Computed values

| Crystal | Symmetry | System | Theory | Remark | Result |
|---|---|---|---|---|---|
| SiH3CH3* → SiH2CH3* + H* on CoSi2(111), Si-terminated, 3.6 CO nm⁻² precoverage | - | surface cell area 1.12 nm² | RPBE//rev-vdW-DF2 | the reactant is unbound in this method, so this means little | transition-state energy relative to the adsorbed reactant 0.71 eV |
| GaN(10-10) (one NH2 per top Ga, one H per top N) after HF adsorption of 8.1 nm⁻² | - | 0.99 nm² surface cell | r2SCAN+rVV10 | from a provisional projection | F-Ga ICOHP (avg.), added F attached to 1 Ga -5.75 eV; mean ICOBI per F–Ga bond, added F with 1 Ga neighbors 0.51 |
| monoclinic O2Zr | P21/c | gallium–nitrogen complex (Ga_Zr–N_O), charge -1, spin 1/2, on the O site with 3 Zr at a mean 2.09 Å, about C1 symmetry, nucleus: Zr with 6 O at 2.05 to 2.30 Å and 1 N at 2.21 Å, 2.21 Å from the atom with the most spin | DD-PBE0 on HSE06 geometries | this charge is never the stable one | e²qQ/h (⁹¹Zr) -24.7 MHz; Voronoi atomic spin population ρ -0.008 electrons |
| ZB AsGa | - | gallium-site silver (Ag_Ga), ground-state structure at each charge state q | HSE06 | - | V_rel (q = -2, EF = VBM) 7.4 Å^3; relaxation volume at charge -2, Fermi level at the bottom of the conduction band -30.1 Å^3; strain derivative of the defect formation energy, dE_f/dε, for biaxial tension in the (001) plane, q = -2, EF at the VBM -38 meV/%; strain sensitivity of the charged-state formation energy at the VBM, q = -2, uniaxial tensile stress along [110], signed per unit tensile strain -19 meV/% |
| zircon-type HfO4Si | - | silicon–vacancy complex (Si_Hf–v_O), charge -1, spin 1/2, about C1 symmetry, nucleus: O with 1 Si at 1.61 Å and 1 Hf at 2.02 Å, 2.54 Å from the atom with the most spin | HSE06 | - | l = 1 component of the spin population in the atom's PAW sphere 0.024 electrons |
| amorphous Ga-Zn oxide (Ga:Zn = 1:5) | - | Zn atom (bonded to 4 O; 3.45 Å from the defect) at interstitial H (charge -1; as H on metal; nearest metals Zn at 1.6 Å, Zn at 1.7 Å, Ga at 3.3 Å, Zn at 3.4 Å and Zn at 3.5 Å) | r2SCAN | such values missed their lab check; a learned potential made the glass; usually not the lowest form at this charge; includes a lasting rearrangement of the glass; the sign means little, as η is near 1 | ⁶⁷Zn quadrupolar coupling constant C_Q 22.6 MHz; asymmetry ηQ of the quadrupole coupling tensor 0.93 |
| bare Rh(111) | - | ordered monolayer of the alcohol C12H26O (R-OH → RO* + ½ H2, R = dodecyl), 4.02 molecules per nm², 1 per cell | rev-vdW-DF2 | not checked against measurements | average reaction energy per adsorbate (uncoated surface and gas as reference, negative = favourable) -1.28 eV; energy change per unit area on reaction of the gas with the uncoated surface (negative if energy is released) -5.1 eV/nm²; Φ_bare 5.47 eV |
| the gas-phase oxidative addition IrCl3 + N2H4 → Ir(NH2)2Cl3 | - | - | ωB97X-D3(BJ) | - | entropy change at 298 K and 1 bar from the separated reactants to the singlet activated complex of step 2 of 2 -188.0 J/(mol K); ZPE correction to the TS enthalpy relative to the isolated reactants (singlet surface, step 2 of 2) 10.9 kJ/mol |
| B replacing one Si atom near the interface of the SiO2/Si(001) stack after H addition | - | 0.6 angstroms inside the silicon from interface 1 | HSE06 | one site in one model; this method missed its lab check | isotropic part of the 29Si hyperfine tensor at the atom with the largest spin, charge state +1 -210.2 MHz |
| a regular Ga atom (as a self-trapping site) near the interface of amorphous Al2O3 on amorphous InGa3Zn2O8 | - | 1.1 Å into the amorphous InGa3Zn2O8 from interface 1, at a site bonded to 4 O, Fermi level at the VBM of amorphous InGa3Zn2O8 | HSE06 | one site in one model; not checked against measurements | E_form in charge state q = 0, referenced to the as-built neutral configuration 0.00 eV |
| a-In-Zn-O (cation ratio In:Zn = 1:3) | - | In atom (with a share of the trapped electrons; neighbours O at 2.19, 2.22, 2.29 and 2.38 Å; nearest metal Zn at 2.82 Å; 2.88 Å from the defect) at interstitial H (charge -1; as a hydroxyl; nearest metals Zn at 2.4 Å, Zn at 2.7 Å, Zn at 2.7 Å, In at 2.8 Å and In at 2.9 Å) | r2SCAN ΔSCF | not checked against measurements; a learned potential made the glass; it may ionize in a larger cell; metals trap two of the electrons, and in HSE06 such forms are almost never as stable as charge +1; includes a lasting rearrangement of the glass; without the cell's charged background, about 0.2 eV higher per unit of positive charge | In 3d core-level binding energy shift relative to the In average in the defect-free film -0.71 eV |
| substitutional Mg on the Zr site in amorphous ZrB2 | - | mean across local environments, one per site | r2SCAN | not checked against measurements; a learned potential made the glass | site-substitution energy against elemental bulk Mg and Zr 1.85 eV |
| α-quartz SiO2 | P3221 | Os on Si's site, charge +2, spin 1, about C2 symmetry, nucleus: Si with 4 O at 1.58 to 1.72 Å, 3.27 Å from the atom with the most spin, mean of 2 alike | PBEsol on HSE06 geometries | the ground state is unsure; the isotropic part lacks core polarization | Fermi-contact hyperfine coupling a for silicon-29 -5.86 MHz; anisotropic ²⁹Si hyperfine constant b (A∥ = a + 2b) -0.99 MHz |
| Al3Os2 | I4/mmm | unsupported (110) film with a thickness of 1.1 nm, made, number of atomic layers: 5, T: 300 K, transport axis: [1-1-1] | r2SCAN | not checked against measurements | ballistic electrical conductance per unit transverse length 6.84 G₀/nm; Sharvin conductance per unit area 0.483 ×10¹⁵ S/m²; area-normalized ballistic conductance relative to bulk 1.61; electrical conductivity normalized to the bulk value for the same constant relaxation time 1.18 |
| MoI4* dissociation to MoI3* + I* over Si-precovered, Si-terminated tetragonal MoSi2(112) (16.9 adatoms/nm²) | - | surface cell area 1.24 nm² | harmonic transition-state theory on rev-vdW-DF2 | this method missed its lab check on clean surfaces' barriers; the surface itself rearranges; the layer rearranges into a lower form than its reference; the layer has a lower arrangement that the search missed; counts from the reactant's rearranged layer; may be too fast, as any rise to the separated fragments isn't counted | log10 of the forward rate coefficient in s⁻¹ at 200 °C 9.7; log10 of the forward rate coefficient in s⁻¹ at 300 °C 10.2; log10 of the forward rate coefficient in s⁻¹ at 400 °C 10.6 |
| wurtzite AlN | P63mc | hafnium–vacancy complex (Hf_Al–v_N), charge 0, spin 1, about Cs symmetry, nucleus: Al with 3 N at 1.90 to 1.92 Å, 2.92 Å from the atom with the most spin, mean of 2 alike | PBEsol on HSE06 geometries | the isotropic part lacks core polarization | a_iso(²⁷Al) 100 MHz; ²⁷Al dipolar hyperfine coupling b (A∥ = a_iso + 2b) 7.97 MHz |
| adsorbate-free Cu (110) facet | - | Cl atom (in ClH2Si; bonded to Si) of the adsorbed product of the step SiH2Cl2 → SiH2Cl* + Cl*, at a coverage of 0.93/nm² | r2SCAN+rVV10 | the product may have lower forms | bond length d(Cl-Si) 2.08 Å; height above the topmost non-hydrogen atom of the adsorbate-free surface 2.9 Å |
| regular Si-O bond near the interface of HfO2/nitrided SiO2 on Si(001) | - | 1.4 Å into the amorphous SiO2 from interface 2, the first interface of SiO2 with HfO2, total charge 0, reaction: Si-O + H2 → Si-H + H-O | r2SCAN+rVV10 | one path at one site in one model; an end point may not be fully relaxed; not checked against measurements | apparent reaction barrier measured from the isolated neutral site and gaseous H2 2.14 eV; FS energy referenced to the separated reactants, neutral site and gas-phase H2 1.62 eV |
| N_O near the a-HfO2/a-InGaZn4O7 interface | - | distance to interface 2 = 6.5 Å, in a-InGaZn4O7, nearest neighbors 1 × Ga, 1 × In, 2 × Zn | HSE06 | one site in one model | net spin magnetic moment in charge state +4 1 μB; shortest bond length of the N atom, to O, charge state +4 1.134 Å; intrinsic atomic orbital (IAO) partial charge of N in charge state +4 0.17 e; maximum on-site spin moment from Hirshfeld partitioning, on N, charge state +4 0.53 μB |
| ZrCl4 on TiN(111) capped by 1 ML F in the N lattice sites of the next layer | - | molecularly adsorbed at 1.08 per nm² | vdW-DF2 | not checked against measurements; an idealized termination; at best metastable, as a reacted form is lower in r2SCAN+rVV10 | energy of adsorption, negative when adsorption is favorable -0.42 eV |
| bare Ge(100), with buckled dimers (p(2×2)) | - | band of the umbrella of CH3 bonded to C (mixed with the wag of CH2 bonded to C and N; 4 modes per cell) at the reacting site after the step Hf(NEtMe)4 → Hf(NEtMe)3* + NEtMe*, 1.3 nm² cell | rev-vdW-DF2 | the product may have lower forms | intensity-weighted band centre (harmonic) 1353 cm⁻¹ |
| bixbyite In2O3 | - | titanium–zinc complex (Ti_In–Zn_In), charge +1, spin 1/2, on the In site with 6 O at a mean 2.19 Å and the In site with 6 O at a mean 2.19 Å, about C1 symmetry, nucleus: In with 6 O at 2.15 to 2.19 Å, 2.16 Å from the atom with the most spin | PBEsol on HSE06 geometries | a lower, rearranged state exists | quadrupolar coupling constant CQ of ¹¹⁵In -90.6 MHz; Voronoi atomic spin population ρ -0.007 electrons |
| acac ligand detachment from Ir(acac)3* to give Ir(acac)2* + acac* on Ir(211) with H preadsorbed at 5.5 × 10¹⁴ atoms/cm² | - | 1.82 nm² cell, acac: acetylacetonate | rev-vdW-DF2 | this method missed its lab check on clean surfaces' barriers; DFT didn't follow the whole path; the clean surface's value is doubtful; it binds differently on the clean surface | change in transition-state energy from the clean surface, with both energies relative to the gas 1.27 eV |
| hydroxylated (0001) surface of wurtzite ZnO with 5.6 bridging OH groups per nm² | - | surface O atom (bonded to H and Zn, and to Zn of the adsorbate; donating an H bond to O; 0.6 Å above the adsorbate-free surface's top heavy atom) beside the adsorbed product of the step O-ZnEt* + H2O2 → O-Zn(OEt)* + H2O (earlier: ZnEt2 binds at O-H and loses Et as C2H6), at a coverage of 0.92/nm² | PBEsol ΔSCF on r2SCAN+rVV10 geometries | its lab check passed, but had no case like this; the slab has an unscreened polarization field; the slab's own field lowers the top's lines by roughly 0.2 eV against the substrate's; the product may have lower forms | O 1s binding energy (referenced to the vacuum level of the adsorbate-free surface, calibrated to one measured line) 534.43 eV; O 1s binding energy shift relative to the substrate peak 0.90 eV |
| amorphous 3:2:1 indium-gallium-zinc oxide | - | Ga atom (bonded to 4 O; to 5 O without the defect; 3.62 Å from the defect) at interstitial H (charge -1; as H on metal; nearest metals Ga at 1.7 Å, Zn at 1.7 Å, Ga at 2.4 Å, In at 2.9 Å and In at 2.9 Å) | LAK on r2SCAN geometries | such values missed their lab check; a learned potential made the glass; usually not the lowest form at this charge | ⁷¹Ga C_Q 12.4 MHz |
| zinc-blende GaP | - | gallium-site gold (Au_Ga), charge +1, spin 3/2, about Td symmetry, nucleus: P with 4 Ga at 2.36 Å, 9.74 Å from the atom with the most spin, mean of 12 alike | DD-PBE0 on HSE06 geometries | the ground state is unsure | Voronoi atomic spin population ρ 0.011 electrons |
| nickel interstitial in amorphous In2O3 | - | charge: +2, configurational average over supercells | r2SCAN | a learned potential made the glass | QTAIM charge of Ni at the transition state of migration 1.05 e; total spin magnetic moment at the top of the migration barrier 2 μB; Ni nearest-neighbor distance at the top of the migration barrier 1.77 Å; network deformation energy of the glass in the activated state of the diffusion hop 3.37 eV |
| the second intermediate in the aqueous cleavage of the Si-O bond of Si(OH)F2-OSi(OH)3 (a cluster model of SiO2) by H2F3⁻ | - | 3 further explicit waters, etchant at 1 mol/L, associative path; at this point: adduct | ωB97M-V/SMD//B3LYP-D4 | - | Si-O Wiberg bond order (bond to the leaving group) 0.71; central Si atomic charge (IAO) 2.04 e; IAO charge on the leaving O -1.03 e |
| MoP | P-6m2 | Na_i migration | optB86b-vdW on r2SCAN geometries | not checked against measurements | 3D migration barrier 0.83 eV; transition-state solution energy of Na, highest saddle, vs. elemental bulk Na 8.23 eV |
| Nb | Im-3m | In on Nb's site at the 1/2⟨111⟩ screw dislocation, Burgers vector 1/2⟨111⟩, line along ⟨111⟩, one defect per 8.5 Å of line | PBEsol | - | shortest interatomic distance to In in the bulk crystal 2.88 Å; Löwdin partial charge of In in bulk material -0.76 e |
| HfO2 | Pca21 | silicon–zirconium complex (Si_Hf–Zr_Hf), charge +1, spin 1/2, about C1 symmetry, nucleus: Hf with 7 O at 2.01 to 2.48 Å, 2.48 Å from the atom with the most spin | r2SCAN on HSE06 geometries | the electron may be partly the host's own; the isotropic part lacks core polarization | isotropic component of the ¹⁷⁷Hf hyperfine tensor -3.95 MHz; dipolar ¹⁷⁷Hf hyperfine coupling constant T (A∥ = a_iso + 2T) 0.10 MHz |
| adsorbate-free β-Si3N4(0001) | - | N atom (bonded to H and 2 Si, and to Si of the surface) of intact adsorbed SiMe3(NHSiMe3), at a coverage of 0.67/nm² | PBEsol ΔSCF on r2SCAN+rVV10 geometries | not checked against measurements; the surface is metastable, as it has a lower form; at best metastable, as a reacted form is lower | N 1s core-level shift relative to N bonded to H and 2 Si in gas-phase SiMe3(NHSiMe3) 2.00 eV |